{"formula": "SiMe3(NMe2) adsorbed on fluorinated rutile SnO2(110), with 4.7 terminal F and 4.7 bridging F per nm²", "case": "coverage 0.78 per nm², reacted: its Si on 2 F, rearranged, and in the adsorbate 1 Si-C bond opened and 1 C-N bond formed", "xc": "r²SCAN+rVV10", "remark": "not checked against measurements; electrons probably enter the slab's conduction band, so it's sensitive to the cell and method; depends on the slab's thickness; other products may be lower", "E_ads for reactive adsorption from the gas phase (negative if exothermic) [eV]": -2.34}
{"formula": "diamond cubic Si", "sg": "Fd-3m", "case": "As on Si's site next to interstitial N, net spin 0 μB at charge +2 and 1 μB at charge +1", "xc": "DFT (r2SCAN)", "remark": "one charge is never the lowest (negative U); the pair isn't bound at some charges; one charge would lose its carrier to a band", "ΔQ (+2/+1) [amu^½ Å]": 1.38, "largest single-atom relaxation between charge states +2 and +1 [Å]": 0.22}
{"formula": "BiSbTe3", "sg": "P2/m, no. 10", "case": "Ge dopant on a Bi site, ordered alloy, under the most favorable growth conditions for the defect, Δμ_Ge = -0.26 eV and Δμ_Bi = -0.67 eV relative to the elemental phases", "xc": "r²SCAN+rVV10 with HSE06 band edges + a hydrogenic model with r²SCAN's band mass", "remark": "an unsure finite-size correction; not checked against measurements", "defect formation energy at the valence band maximum (q = 0) [eV]": 0.38}
{"formula": "ZrN(100) slab, initially bare, with H surface coverage of 28.6 atoms per square nanometre", "case": "reaction 1/2 H2(g) → H(surface), surface area of 0.84 nm² per cell", "xc": "RPBE//r²SCAN+rVV10", "remark": "not checked against measurements; a rebuilt layer, which a real surface needn't reach", "mean reaction energy between zero coverage and this coverage [eV]": 0.08, "average ΔE of reaction over the coverage range from 19.1 per nm² to the present coverage [eV]": 0.12}
{"formula": "alpha-Al2O3", "case": "W interstitial, total spin moment of 1 μB in the +1 charge state and 0 μB in the 0 charge state", "xc": "hybrid DFT (HSE06)", "remark": "such values missed their lab check", "photoluminescence linewidth at 0 K for recombination of a valence-band hole with the defect in charge state 0 [eV]": 0.73}
{"formula": "amorphous phase of In-Ga-Zn-O with 1:1:2 cation stoichiometry", "case": "In atom (with a share of the trapped electrons; neighbours O at 2.11, 2.14, 2.29 and 2.30 Å; nearest metal Ga at 2.67 Å; 1.62 Å from the defect) at an O vacancy (charge 0; the missing O was bonded to 1 In, 1 Ga and 2 Zn; nearest metals Ga at 1.6 Å, In at 1.6 Å, Zn at 2.7 Å, Zn at 2.9 Å and Ga at 3.1 Å)", "xc": "DFT (r2SCAN)", "remark": "not checked against measurements; a learned potential made the glass; with the core hole its sign may differ", "initial-state chemical shift of the In 1s binding energy from its mean in the defect-free film [eV]": 0.21, "initial-state chemical shift of the In 1s XPS binding energy from the same atom's defect-free value [eV]": 0.25}
{"formula": "o-HfO2", "sg": "Pca21, no. 29", "case": "Sc dopant on a Hf site neighboring a Ti dopant on a Hf site, charge 0, spin 1/2, about C1 symmetry, nucleus: O with 3 Hf at 2.02 to 2.20 Å, 2.59 Å from the atom with the most spin", "xc": "r²SCAN on HSE06 geometries", "remark": "a lower, rearranged state exists; the electron may be partly the host's own; in a test radical the isotropic part was over 25% off the all-electron value", "¹⁷O isotropic hyperfine coupling constant [MHz]": -16.2, "anisotropic ¹⁷O hyperfine coupling constant b (A∥ = a + 2b) [MHz]": -14.7}
{"formula": "chlorine-terminated (101) surface of α-cristobalite SiO2 with 4.9 Cl atoms/nm²", "case": "C atom (in C2H6Ga; bonded to 3 H and Ga; one of 2 alike) of reacted GaMe3 (split into C2H6ClGa (with Cl from the slab, with no bond to the surface) and CH3 (on Si)), 0.61 nm⁻² coverage", "xc": "HSE06 ΔSCF on r²SCAN+rVV10 geometries", "remark": "its lab check passed, but had no case like this; other products may be lower", "C 1s binding energy (referenced to the vacuum level of the adsorbate-free surface, calibrated to one measured line) [eV]": 289.55}
{"formula": "ZnTe", "case": "Fe interstitial, chemical potentials referenced to the elemental phases", "xc": "r²SCAN+rVV10 with HSE06 band edges", "remark": "a lower state may be missing; not checked against measurements", "defect formation energy with EF halfway between the VBM and CBM [eV]": 2.44, "defect charge state q (EF at midgap) [e]": 1}
{"formula": "hydroxylated (001) face of monoclinic-phase ZrO2 bearing 7.5 bridging OH groups per square nanometer", "case": "C atom (in C9H24N3Zr; bonded to 3 H and N; one of 3 alike) of the adsorbed product of the step O-H* + Zr(NEtMe)4 → O-Zr(NEtMe)3* + HNEtMe, 0.93 nm⁻² coverage", "xc": "HSE06 ΔSCF on r²SCAN+rVV10 geometries", "remark": "its lab check passed, but had no case like this; the product may have lower forms", "C 1s binding energy (referenced to the vacuum level of the adsorbate-free surface, calibrated to one measured line) [eV]": 290.19}
{"formula": "amorphous-phase Ga2O3", "case": "O atom (of a hydroxyl; neighbours Ga at 1.90 Å (which has 5 O), Ga at 2.10 Å (6 O); H at 0.973 Å; 0.97 Å from the defect) at interstitial H (charge +1; as a hydroxyl; nearest metals Ga at 2.3 Å, Ga at 2.6 Å, Ga at 2.7 Å, Ga at 2.7 Å and Ga at 2.9 Å), 1 eV broadening, energies calibrated against the measured ZnO peak", "xc": "r²SCAN with half a core hole", "remark": "such values missed their lab check; a learned potential made the glass", "O K-edge XANES onset energy at σ = 0.25 Mb [eV]": 534.48, "spectral centroid Ec of the oxygen K-edge absorption in the range 528 to 548 eV [eV]": 540.23, "O K-edge XAS peak position (1st of 2 peaks) [eV]": 537.3, "O K-edge XAS peak position (peak 2 of 2) [eV]": 541.1}
{"formula": "reaction HCOOH* → HCO* + OH* on Ru(0001) precovered with 1.3 (Cp) per nm²", "case": "in-plane cell area 1.59 nm²", "xc": "RPBE//rev-vdW-DF2", "remark": "not checked against measurements; an adsorbed state may be short-lived", "energy of reaction with all species adsorbed separately [eV]": -0.22}
{"formula": "the reaction C2H6* → 2 CH3* on Pt(111)", "xc": "harmonic transition-state theory on rev-vdW-DF2", "remark": "this method missed its lab check on barriers", "log10 of the forward rate constant in s⁻¹ at 200 °C": -11.5, "log10 of the forward rate constant in s⁻¹ at 300 °C": -7.5, "log10 of the forward rate constant in s⁻¹ at 400 °C": -4.7, "300 °C reverse rate constant per site at unit coverages, log10(k/s⁻¹)": -8.3, "log₁₀ of the surface reaction probability per collision from the gas phase at 300 °C": -19.2}
{"formula": "HfSiO4", "sg": "I41/amd", "case": "F on O's site next to Si on Hf's site, charge 0, spin 1/2, about C1 symmetry, nucleus: O with 2 Si at 1.66 to 1.74 Å and 1 Hf at 2.35 Å, 1.74 Å from the atom with the most spin", "xc": "r²SCAN on HSE06 geometries", "remark": "in a test radical the isotropic part was over 25% off the all-electron value", "¹⁷O isotropic hyperfine coupling constant [MHz]": -79.0, "anisotropic ¹⁷O hyperfine coupling constant b (A∥ = a + 2b) [MHz]": -8.10}
{"formula": "reaction MoCp(CO)(NO)* → Mo(CO)(NO)* + (Cp)* on Mo(111)", "xc": "optB88-vdW//rev-vdW-DF2", "remark": "this method puts whole depositions too far uphill", "energy of reaction with all species adsorbed separately [eV]": -0.04}
{"formula": "reduced-density amorphous InGaZnO4 (ρ = 5.53 g cm⁻³)", "case": "In atom (with a share of the trapped electrons; neighbours O at 2.09, 2.10 and 2.18 Å; nearest metal In at 2.81 Å; 2.47 Å from the defect) at an O vacancy holding one H (charge -1; as H on metal; the missing O was bonded to 3 In and 1 Zn; nearest metals Zn at 2.1 Å, In at 2.3 Å, In at 2.5 Å, In at 2.5 Å and In at 2.8 Å)", "xc": "DFT (r2SCAN)", "remark": "such values missed their lab check, which had only other elements; a learned potential made the glass; it may ionize in a larger cell; metals trap two of the electrons, and in HSE06 such forms are almost never as stable as charge +1", "¹¹⁵In quadrupole coupling C_Q (eQV_zz/h) [MHz]": 289, "electric-field-gradient (EFG) asymmetry η": 0.44}
{"formula": "γ-InSe:Br (R3m) with 3.12% of Se replaced by Br (5.3 × 10^20 cm^-3)", "case": "layered bulk, ordered neutral dopant array, 3m site with 3 nearest In in its layer's upper half along z, undoped-host r2SCAN+rVV10 cell, no SOC", "xc": "HSE06 on r²SCAN+rVV10 geometries", "remark": "not checked against measurements; another form is close in energy, and other methods may prefer it", "Fermi level position above the conduction band edge of the undoped host in the rigid-band approximation (RBA) at the same electron count [eV]": 0.804, "D(EF) for rigid bands of the pure host at matched electron density [per eV per cm³]": 4.6e+21}
{"formula": "reaction of the HF2⁻ anion with MoO2(OH)–OMoO2OH (model compound for MoO3) that cleaves the Mo–O linkage in water", "case": "no further explicit waters, etchant at 1 mol/L, an alternative to the lowest path found, a path on which the metal first binds the new group", "xc": "ωB97M-V/SMD//B3LYP-D4", "remark": "this method missed its lab check; the metal has fewer neighbors than in many solids, so may react far more easily than its film; the metal may hold too few waters; with so few waters the barrier may be far off; ωB97M-V's barriers on metals are below measured ones; forms with a further bridge, which can be much lower, were left out", "maximum Gibbs energy rise from the reactants or any minimum to a later transition state at 25 °C [kJ/mol]": 33.4}
{"formula": "TiAl3", "sg": "I4/mmm, no. 139", "case": "unsupported (101) film with a thickness of 2.88 nm, made, tI8 D0₂₂ lattice, 33-layer slab cut 0.87 Å above the next Al layer, Al termination top and bottom, at 300 K, current parallel to [010]", "xc": "RPBE on rescaled r²SCAN geometries", "remark": "not checked against measurements", "ballistic-limit G/W [G₀/nm]": 16.4, "Sharvin conductance per unit area [×10¹⁵ S/m²]": 0.435, "ballistic conductance per unit area relative to bulk": 0.811, "conductivity relative to bulk at the same constant relaxation time": 0.674}
{"formula": "an O vacancy near the interface of Al2O3 on Al0.25Ga0.75N(0001)", "case": "1.1 Å into the amorphous Al2O3 from interface 1, the Ga face, (0001), of Al0.25Ga0.75N against Al2O3, total charge 0, reaction: the O vacancy + H2 → 2 H on its cations", "xc": "RPBE", "remark": "one path at one site in one model; the start was held apart, and is no minimum; not checked against measurements", "energy change from the isolated neutral site and gaseous H2 to the initial state [eV]": 1.53}
{"formula": "amorphous phase of In-Ga-Zn-O with 1:2:1 cation stoichiometry", "case": "O atom (neighbours Ga at 1.81 Å (which has 4 O), Zn at 2.08 Å (5 O), In at 2.14 Å (5 O); 2.91 Å from the defect) at interstitial H (charge -1; as H on metal; nearest metals Ga at 1.6 Å, Zn at 2.6 Å, Ga at 2.8 Å, Zn at 2.9 Å and In at 3.0 Å)", "xc": "LAK ΔSCF on r²SCAN geometries", "remark": "not checked against measurements; a learned potential made the glass; usually not the lowest form at this charge; includes a lasting rearrangement of the glass; without the cell's charged background, about 0.2 eV higher per unit of positive charge", "ΔEB(O 1s) with respect to the pristine-film O average [eV]": -0.20}
{"formula": "4H-SiC", "case": "In dopant on a Si site, polytype: 4H, site: Si (hexagonal), charge: -1 e", "xc": "HSE06 (partly with r²SCAN force constants) + T-matrix", "remark": "not checked against measurements; the defect's scattering is probably a little low; a charged defect's resonance can depend on the cell's size; from a small supercell, whose images affect the defect strongly", "first (lowest) phonon-scattering resonance frequency, from phase shifts, whether sharp or broad [THz]": 4.5}
{"formula": "amorphous phase of In-Ga-Zn-O with 1:1:4 cation stoichiometry", "case": "O atom (bonded to 1 In and 2 Zn; 3.64 Å from the defect) at an O vacancy with one H 3.6 Å away (charge -1; as H on metal; the missing O was bonded to 2 In and 2 Zn; the metals nearest to the vacant site are In at 1.8 Å, In at 2.1 Å, Zn at 2.3 Å, Zn at 2.4 Å and In at 3.5 Å)", "xc": "DFT (r2SCAN)", "remark": "such values missed their lab check; a learned potential made the glass; it may ionize in a larger cell; metals trap two of the electrons, and in HSE06 such forms are almost never as stable as charge +1", "electric quadrupole coupling constant C_Q of the O-17 nucleus [MHz]": 4.35, "electric-field-gradient (EFG) asymmetry η": 0.53}
{"formula": "amorphous Ga-Zn oxide (Ga:Zn = 2:1)", "case": "O atom (of a hydroxyl; neighbours Ga at 1.93 Å (which has 5 O), Ga at 2.09 Å (4 O); H at 0.973 Å; 0.97 Å from the defect) at interstitial H (charge -1; as a hydroxyl; nearest metals Ga at 2.4 Å, Ga at 2.5 Å, Ga at 2.6 Å, Ga at 2.8 Å and Zn at 3.0 Å)", "xc": "HSE06 on r²SCAN geometries", "remark": "such values missed their lab check; a learned potential made the glass; metals trap two of the electrons; includes a lasting rearrangement of the glass", "electric quadrupole coupling constant C_Q of the O-17 nucleus [MHz]": -5.72, "electric-field-gradient (EFG) asymmetry η": 0.46}
{"formula": "a single Mg adatom on Ta(110)", "xc": "transition-state theory on PBEsol with r²SCAN+rVV10's prefactor", "remark": "the same calculation in r2SCAN+rVV10 missed its lab check on barriers", "jump rate per path along the easiest diffusion direction at 25 °C [s⁻¹]": 1.7e+10, "jump rate per path along the easiest diffusion direction at 100 °C [s⁻¹]": 4.2e+10}
{"formula": "hydroxylated hexagonal La2O3(0001), with 10.0 OH per nm²", "case": "O atom (in CHO2; bonded to C, and to La of the surface; accepting 3 H bonds from O) of reacted HCOOH (split into CHO2 (on La) and H (on O)), coverage 0.83 per nm²", "xc": "r²SCAN on r²SCAN+rVV10 geometries", "remark": "one of several forms of this termination; the surface is metastable, as it has a lower form; other products may be lower", "atoms-in-molecules (AIM) charge on O in the ground state [e]": -1.30}
{"formula": "GaN(0001) covered with ¾ Cl per top-layer Ga", "case": "one impact of a neutral 15 eV Ar atom, θ = 0° from the surface normal, impact parameter b = 1.42 Å (Cl, height 1.8 Å) and 0.16 Å (Ga, depth 0.1 Å), T_slab = 0 K, depth = 0 at the topmost host atom, negative above", "xc": "r²SCAN molecular dynamics", "remark": "one trajectory, not a mean", "distance from the projectile to the nearest atom at 1.3 fs [Å]": 3.69, "distance from the projectile to the nearest atom at 8.9 fs [Å]": 3.10, "distance from the projectile to the nearest atom at 16.6 fs [Å]": 2.55, "distance from the projectile to the nearest atom at 24.7 fs [Å]": 2.13, "distance from the projectile to the nearest atom at 30.3 fs [Å]": 2.04, "distance from the projectile to the nearest atom at 34.4 fs [Å]": 2.12}
{"formula": "Os2Al3", "sg": "I4/mmm", "case": "free-standing 2.83 nm thick (001) film, 20 atomic layers, both faces Al-terminated and cut 1.26 Å above the next Os layer, 300 K, current along [110]", "xc": "RPBE on rescaled r²SCAN geometries", "remark": "not checked against measurements", "ballistic-limit G/W [G₀/nm]": 19.4, "Sharvin conductance per unit area [×10¹⁵ S/m²]": 0.524, "ballistic conductance per unit area relative to bulk": 0.941, "conductivity relative to bulk at the same constant relaxation time": 1.01}
{"formula": "ZrHfO4", "sg": "Pc, no. 7", "case": "Ta dopant on a Hf site neighboring a H interstitial, alloy with ordered site occupancies, energetically preferred defect structure taken separately for each charge", "xc": "hybrid DFT (HSE06)", "remark": "not checked against measurements", "ΔEf (q = 0) at a hydrostatic volume change ΔV/V0 = -1.5% [meV]": -27, "ΔEf (q = 0) at a hydrostatic volume change ΔV/V0 = +1.5% [meV]": 27, "change in defect formation energy at -2% biaxial strain in the (001) plane for charge state 0 [meV]": -75, "change in defect formation energy at +2% biaxial strain in the (001) plane for charge state 0 [meV]": 31, "strain-induced shift in formation energy for charge state q = 0, uniaxial stress along [100], ε = -1% [meV]": -28, "strain-induced shift in formation energy for charge state q = 0, uniaxial stress along [100], ε = +1% [meV]": 24}
{"formula": "lone B ad-atom on Rh(110)", "xc": "transition-state theory on r²SCAN+rVV10 with PBEsol's prefactor", "remark": "this method missed its lab check on barriers; the slab's magnetism may be an artefact", "per-path rate constant for hopping in the direction with the second-lowest barrier at 25 °C [s⁻¹]": 6.1e-10, "per-path rate constant for hopping in the direction with the second-lowest barrier at 100 °C [s⁻¹]": 1.7e-05, "per-path rate constant for hopping in the direction with the second-lowest barrier at 250 °C [s⁻¹]": 2.0, "per-path rate constant for hopping in the direction with the second-lowest barrier at 400 °C [s⁻¹]": 1300}
{"formula": "Ge", "case": "C on a lattice site neighboring S on a lattice site, at the measured lattice, charge +1, spin 1/2, about C3v symmetry, nucleus: S with 3 Ge at 2.40 Å, part of the defect, 3.29 Å from the atom with the most spin", "xc": "hybrid DFT (HSE06)", "³³S NQCC [MHz]": 24.9, "EFG asymmetry (Vxx − Vyy)/Vzz": 0.00, "spin density integrated over the atom's Voronoi cell [electrons]": 0.020, "local s-channel spin population (PAW-sphere projection) [electrons]": 0.005, "Np↑ − Np↓ in the atom's PAW sphere [electrons]": 0.009}
{"formula": "amorphous gallium zinc oxide with an atomic Ga:Zn ratio of 1:2", "case": "O atom (bonded to 2 Ga and 2 Zn at 1.86 to 2.45 Å), non-defective cell, melt-quench realization 4", "xc": "DFT (r2SCAN)", "remark": "such values missed their lab check; a learned potential made the glass", "electric quadrupole coupling constant C_Q of the O-17 nucleus [MHz]": -3.64, "electric-field-gradient (EFG) asymmetry η": 0.74}